Calculated properties

* interstitial N at the Σ3 (112)[1-10] symmetric tilt grain boundary in CsCl-type RuAl, 1.15 solute atoms per nm²: DFT (PBEsol) (remark: not checked against measurements) segregation energy relative to the equivalent site in bulk RuAl (negative if bound), most stable site -1.06 eV